First-principles data

At the r²SCAN level, the (001) surface of MgZn7O8 [Cm] shows a surface energy of 1.14 J/m².